We ran r2SCAN meta-GGA on Pd2Sn (Pnma) and found that its mean on-site interatomic force constant (IFC) for Pd is 94 N/m and its mean on-site interatomic force constant (IFC) for Sn is 143 N/m. When ZnCo2O4 (Fd-3m) is calculated with r2SCAN+U, the mean on-site interatomic force constant (IFC) for Zn is 189 N/m, the mean on-site interatomic force constant (IFC) for Co is 523 N/m and the mean on-site interatomic force constant (IFC) for O is 298 N/m. We ran r2SCAN meta-GGA on Ba2AgTeO6 (I4/m) and found that its mean on-site interatomic force constant (IFC) for Ag is 161 N/m, its mean on-site interatomic force constant (IFC) for Ba is 95 N/m, its mean on-site interatomic force constant (IFC) for Te is 621 N/m and its mean on-site interatomic force constant (IFC) for O is 158 N/m. When CuInSe2 (P-4m2) is calculated with r2SCAN+rVV10, the mean on-site interatomic force constant (IFC) for Cu is 62 N/m, the mean on-site interatomic force constant (IFC) for In is 136 N/m and the mean on-site interatomic force constant (IFC) for Se is 132 N/m. We ran r2SCAN+rVV10 on Mn(C4H4N2)2(SeCN)2 (C2/m) and found that its mean on-site interatomic force constant (IFC) for Mn is 121 N/m, its mean on-site interatomic force constant (IFC) for C is 795 N/m, its mean on-site interatomic force constant (IFC) for N is 611 N/m, its mean on-site interatomic force constant (IFC) for H is 232 N/m and its mean on-site interatomic force constant (IFC) for Se is 166 N/m. We ran r2SCAN meta-GGA on VSbO5 (C2/c) and found that its mean on-site interatomic force constant (IFC) for V is 798 N/m, its mean on-site interatomic force constant (IFC) for Sb is 554 N/m and its mean on-site interatomic force constant (IFC) for O is 263 N/m. We ran r2SCAN meta-GGA on α-MoSi2 (I4/mmm) and found that its mean on-site interatomic force constant (IFC) for Mo is 335 N/m and its mean on-site interatomic force constant (IFC) for Si is 180 N/m. When Cu4MnSi2S7 (C2) is calculated with r2SCAN meta-GGA, the mean on-site interatomic force constant (IFC) for Cu is 65 N/m, the mean on-site interatomic force constant (IFC) for Mn is 107 N/m, the mean on-site interatomic force constant (IFC) for Si is 272 N/m and the mean on-site interatomic force constant (IFC) for S is 175 N/m. When Hf5Si4 (P41212) is calculated with r2SCAN meta-GGA, the mean on-site interatomic force constant (IFC) for Hf is 202 N/m and the mean on-site interatomic force constant (IFC) for Si is 179 N/m. When Ag6ZnF8 (R-3) is calculated with r2SCAN meta-GGA, the mean on-site interatomic force constant (IFC) for Ag is 61 N/m, the mean on-site interatomic force constant (IFC) for Zn is 173 N/m and the mean on-site interatomic force constant (IFC) for F is 65 N/m. We ran r2SCAN+rVV10 on BaSb2O4 (C2/m) and found that its mean on-site interatomic force constant (IFC) for Ba is 105 N/m, its mean on-site interatomic force constant (IFC) for Sb is 315 N/m and its mean on-site interatomic force constant (IFC) for O is 175 N/m. We ran r2SCAN meta-GGA on CsCl-type ScCu and found that its mean on-site interatomic force constant (IFC) for Sc is 100 N/m and its mean on-site interatomic force constant (IFC) for Cu is 46 N/m. When SrPd (Cmcm) is calculated with r2SCAN meta-GGA, the mean on-site interatomic force constant (IFC) for Sr is 58 N/m and the mean on-site interatomic force constant (IFC) for Pd is 53 N/m. When AlB2-type TiB2 (P6/mmm) is calculated with r2SCAN meta-GGA, the mean on-site interatomic force constant (IFC) for Ti is 305 N/m and the mean on-site interatomic force constant (IFC) for B is 307 N/m. We ran r2SCAN meta-GGA on famatinite-type Cu3AsSe4 and found that its mean on-site interatomic force constant (IFC) for Cu is 73 N/m, its mean on-site interatomic force constant (IFC) for As is 146 N/m and its mean on-site interatomic force constant (IFC) for Se is 117 N/m. When LaAgOSe (P4/nmm) is calculated with r2SCAN meta-GGA, the mean on-site interatomic force constant (IFC) for Ag is 44 N/m, the mean on-site interatomic force constant (IFC) for La is 169 N/m, the mean on-site interatomic force constant (IFC) for O is 130 N/m and the mean on-site interatomic force constant (IFC) for Se is 79 N/m. When CaAs2 (P21/m) is calculated with r2SCAN meta-GGA, the mean on-site interatomic force constant (IFC) for Ca is 70 N/m and the mean on-site interatomic force constant (IFC) for As is 109 N/m. When Ni3Sn-type LaAl3 (P63/mmc) is calculated with r2SCAN meta-GGA, the mean on-site interatomic force constant (IFC) for La is 114 N/m and the mean on-site interatomic force constant (IFC) for Al is 91 N/m. We ran r2SCAN meta-GGA on Sc5Sb4S (I4/mmm) and found that its mean on-site interatomic force constant (IFC) for Sc is 95 N/m, its mean on-site interatomic force constant (IFC) for Sb is 131 N/m and its mean on-site interatomic force constant (IFC) for S is 77 N/m. When Pd(NO3)2 (P21/c) is calculated with r2SCAN+rVV10, the mean on-site interatomic force constant (IFC) for Pd is 351 N/m, the mean on-site interatomic force constant (IFC) for N is 901 N/m and the mean on-site interatomic force constant (IFC) for O is 403 N/m. We ran r2SCAN meta-GGA on Rh2Sn (Pnma) and found that its mean on-site interatomic force constant (IFC) for Rh is 140 N/m and its mean on-site interatomic force constant (IFC) for Sn is 184 N/m. We ran r2SCAN+rVV10 on AgMn2InSe4 (I-42m) and found that its mean on-site interatomic force constant (IFC) for Ag is 51 N/m, its mean on-site interatomic force constant (IFC) for Mn is 102 N/m, its mean on-site interatomic force constant (IFC) for In is 141 N/m and its mean on-site interatomic force constant (IFC) for Se is 121 N/m. When Co3Al2Si3O12 garnet is calculated with r2SCAN+U, the mean on-site interatomic force constant (IFC) for Co is 101 N/m, the mean on-site interatomic force constant (IFC) for Al is 330 N/m, the mean on-site interatomic force constant (IFC) for Si is 719 N/m and the mean on-site interatomic force constant (IFC) for O is 313 N/m. When ordered CdTe0.75Se0.25 (R3m) is calculated with r2SCAN+rVV10, the mean on-site interatomic force constant (IFC) for Cd is 80 N/m, the mean on-site interatomic force constant (IFC) for Te is 109 N/m and the mean on-site interatomic force constant (IFC) for Se is 96 N/m. We ran r2SCAN+rVV10 on MnAsS4 (C2/m) and found that its mean on-site interatomic force constant (IFC) for Mn is 218 N/m, its mean on-site interatomic force constant (IFC) for As is 155 N/m and its mean on-site interatomic force constant (IFC) for S is 126 N/m. When IrSb3 (Im-3) is calculated with r2SCAN meta-GGA, the mean on-site interatomic force constant (IFC) for Ir is 259 N/m and the mean on-site interatomic force constant (IFC) for Sb is 177 N/m. We ran r2SCAN meta-GGA on monoclinic Ta6S and found that its mean on-site interatomic force constant (IFC) for Ta is 212 N/m and its mean on-site interatomic force constant (IFC) for S is 216 N/m. We ran r2SCAN+rVV10 on B1 NaBr and found that its mean on-site interatomic force constant (IFC) for Na is 32 N/m and its mean on-site interatomic force constant (IFC) for Br is 41 N/m. When Ba2GeS4 (Pnma) is calculated with r2SCAN+rVV10, the mean on-site interatomic force constant (IFC) for Ba is 58 N/m, the mean on-site interatomic force constant (IFC) for Ge is 285 N/m and the mean on-site interatomic force constant (IFC) for S is 113 N/m. We ran r2SCAN meta-GGA on CaN2 (I4/mmm) and found that its mean on-site interatomic force constant (IFC) for Ca is 96 N/m and its mean on-site interatomic force constant (IFC) for N is 328 N/m. We ran r2SCAN meta-GGA on LaSn (Cmcm) and found that its mean on-site interatomic force constant (IFC) for La is 83 N/m and its mean on-site interatomic force constant (IFC) for Sn is 77 N/m. When Ba4Mn3O7(BO3) (Amm2) is calculated with r2SCAN+U, the mean on-site interatomic force constant (IFC) for Ba is 123 N/m, the mean on-site interatomic force constant (IFC) for Mn is 274 N/m, the mean on-site interatomic force constant (IFC) for B is 590 N/m and the mean on-site interatomic force constant (IFC) for O is 184 N/m.